Formula  System  Functional  Remark  log10(rate on TiN(100) / rate on Si<sub>3</sub>N<sub>4</sub>) at 150 °C  log10(rate on TiN(100) / rate on Si<sub>3</sub>N<sub>4</sub>) at 250 °C
bare TiN(100) versus amorphous Si3N4 with 4.3 NH2 and 4.3 NH per nm²  initial uptake of bis(ethylcyclopentadienyl)ruthenium after the inhibitor bis(dimethylamino)dimethylsilane (100 Pa; a full layer wherever it stays), precursor at 10 Pa  transition-state theory on optB88-vdW//r2SCAN+rVV10 (no better than guessing on published processes)  r2SCAN+rVV10 missed its lab check on sticking probabilities; first steps on ideal surfaces, not a film's selectivity; one patch of a glass that a learned potential made; the slab has a lower form; this approach missed its lab check on selectivity; uptake on Si3N4 is rough; uptake on TiN(100) is rough  7.1  5.8